At the PBEsol ΔSCF on r²SCAN+rVV10 geometries level, a C atom (in C7H9MgO3; bonded to H and 2 C; C-C 1.37 to 1.44 Å) of the adsorbed product of the step O-Mg(EtCp)* + O3 → O-Mg(EtCpO3)* (earlier: Mg(EtCp)2 binds at O-H and loses EtCp as EtCpH) on OH-terminated α-cristobalite SiO2(101) bearing 4.9 single Si–OH groups per square nanometer (surface coverage 0.61 nm⁻²) (remark: its lab check passed, but had no case like this; the product may have lower forms) shows a C 1s binding energy (referenced to the vacuum level of the adsorbate-free surface, calibrated to one measured line) of 290.07 eV. At the PBEsol ΔSCF on r²SCAN+rVV10 geometries level, a C atom (in a molecule with no bond to the surface; bonded to 3 H and C; one of 4 alike) of intact adsorbed SiH3(NiPr2) on amorphous Al2O3 surface with OH at an areal density of 7.2 nm⁻² (surface coverage 0.90 nm⁻²) (remark: its lab check passed, but had no case like this; one small patch, and a learned potential made the glass; the surface is metastable, as it has a lower form) shows a C 1s binding energy (referenced to the vacuum level of the adsorbate-free surface, calibrated to one measured line) of 290.05 eV. According to PBEsol ΔSCF on r²SCAN+rVV10 geometries, a C atom (bonded to 3 C, and to O of the surface) of intact adsorbed (1,3-cyclohexadiene)(methylcyclopentadienyl)iridium on p(2×2)-O/Ir(111) (0.25 ML, fcc hollow) (surface coverage 0.98 nm⁻²) (remark: its lab check passed, but had no case like this; partly dissociated, with a bond stretched by over 18%; a bond of the surface opens) has a binding energy of the C 1s photoemission line (zero at the Fermi level, calibrated using one measured line) of 285.51 eV. According to r²SCAN ΔSCF on r²SCAN+rVV10 geometries, a C atom (in C4H13N2Si; bonded to 3 H and N; one of 4 alike) of the adsorbed product of the step O-H* + SiH(NMe2)3 → O-SiH(NMe2)2* + HNMe2 on hydroxylated wurtzite ZnO(0001), with 5.6 bridging OH per nm² (coverage 0.92 per nm²) (remark: its lab check passed, but had no case like this; the slab has an unscreened polarization field; the slab's own field lowers the top's lines by roughly 0.2 eV against the substrate's; the product may have lower forms) has a C 1s binding energy (referenced to the vacuum level of the adsorbate-free surface, calibrated to one measured line) of 289.50 eV. At the HSE06 ΔSCF on r²SCAN+rVV10 geometries level, a C atom (in C6H17HfN2O; bonded to 3 H and C; one of 2 alike) of the adsorbed product of the step O-Hf(NEtMe)3* + H2O → O-Hf(NEtMe)2(OH)* + HNEtMe (earlier: Hf(NEtMe)4 binds at O-H and loses NEtMe as HNEtMe) on amorphous HfO2 surface with OH at an areal density of 6.7 nm⁻² (surface coverage 0.84 nm⁻²) (remark: its lab check passed, but had no case like this; one small patch, and a learned potential made the glass; the product may have lower forms) shows a C 1s binding energy (referenced to the vacuum level of the adsorbate-free surface, calibrated to one measured line) of 289.15 eV. According to r²SCAN ΔSCF on r²SCAN+rVV10 geometries, a C atom (bonded to 3 H and C; C-C 1.53 Å; one of 2 alike) of intact adsorbed AlEt3 on adsorbate-free W(110) (surface coverage 0.88 nm⁻²) (remark: its lab check passed, but had no case like this; at best metastable, as a reacted form is lower) has a binding energy of the C 1s photoemission line (zero at the Fermi level, calibrated using one measured line) of 284.63 eV. According to PBEsol ΔSCF on r²SCAN+rVV10 geometries, a C atom (bonded to 3 H and Al) of intact adsorbed AlMe2(OiPr) on bare β-Si3N4(0001) (coverage 0.67 per nm²) (remark: its lab check passed, but had no case like this; the surface is metastable, as it has a lower form; at best metastable, as a reacted form is lower) has a C 1s binding energy (referenced to the vacuum level of the adsorbate-free surface, calibrated to one measured line) of 290.34 eV. At the PBEsol ΔSCF on r²SCAN+rVV10 geometries level, a C atom (in C9H21O3Ti; bonded to H, O and 2 C; one of 3 alike) of the adsorbed product of the step O-H* + Ti(OiPr)4 → O-Ti(OiPr)3* + iPrOH on OH-terminated bixbyite In2O3(111) with a bridging OH density of 3.4 nm⁻² (surface coverage 0.56 nm⁻²) (remark: its lab check passed, but had no case like this; the product may have lower forms) shows a C 1s binding energy (referenced to the vacuum level of the adsorbate-free surface, calibrated to one measured line) of 290.78 eV. According to r²SCAN ΔSCF on r²SCAN+rVV10 geometries, a C atom (bonded to 2 H, C and Ga; C-C 1.53 Å, C-Ga 2.00 Å) of intact adsorbed GaEt3 on bare monoclinic ZrO2(-111) (coverage 0.75 per nm²) (remark: its lab check passed, but had no case like this) has a C 1s binding energy (referenced to the vacuum level of the adsorbate-free surface, calibrated to one measured line) of 288.57 eV. According to r²SCAN ΔSCF on r²SCAN+rVV10 geometries, a C atom (in C2H5O; bonded to 3 H and C) of the adsorbed product of the step OH* + EtOH → OEt* + H2O on hydroxylated β-Ga2O3(010), with 5.8 terminal OH and 5.8 bridging OH per nm² (coverage 0.73 per nm²) (remark: its lab check passed, but had no case like this; the product may have lower forms) has a C 1s binding energy (referenced to the vacuum level of the adsorbate-free surface, calibrated to one measured line) of 289.65 eV. According to r²SCAN ΔSCF on r²SCAN+rVV10 geometries, a C atom (bonded to O and 2 C, and to Ru of the surface; one of 2 alike) of intact adsorbed 2,2,6,6-tetramethyl-3,5-heptanedione (enol) on bare Ru(0001) (coverage 0.63 per nm²) (remark: its lab check passed, but had no case like this) has a binding energy of the C 1s photoemission line (zero at the Fermi level, calibrated using one measured line) of 284.95 eV. At the PBEsol ΔSCF on r²SCAN+rVV10 geometries level, a C atom (in C5H5; bonded to H and 2 C, and to Si of the surface) of the adsorbed product of the step Si-H* + CoCp2 → Si-C5H5* + CoH(C5H5) on H-terminated Si(100)-(2×1) (one H per dimer atom) (surface coverage 0.85 nm⁻²) (remark: the product may have lower forms) shows a C 1s binding energy (referenced to the vacuum level of the adsorbate-free surface, calibrated to one measured line) of 289.13 eV. At the PBEsol ΔSCF on r²SCAN+rVV10 geometries level, a C atom (bonded to 3 C and Ru; C-C 1.41 to 1.49 Å, C-Ru 2.28 Å) of intact adsorbed (2,4-dimethylpentadienyl)(ethylcyclopentadienyl)ruthenium on clean RuAl(110) (surface coverage 1.00 nm⁻²) (remark: its lab check passed, but had no case like this; partly dissociated, with a bond stretched by over 18%) shows a binding energy of the C 1s photoemission line (zero at the Fermi level, calibrated using one measured line) of 284.87 eV. According to RPBE ΔSCF on r²SCAN+rVV10 geometries, a C atom (bonded to 3 H and Si; one of 3 alike) of intact adsorbed SiMe3F on adsorbate-free Mo(110) (surface coverage 0.89 nm⁻²) (remark: its lab check passed, but had no case like this; at best metastable, as a reacted form is lower; the hole is probably overscreened in this small cell) has a binding energy of the C 1s photoemission line (zero at the Fermi level, calibrated using one measured line) of 284.54 eV.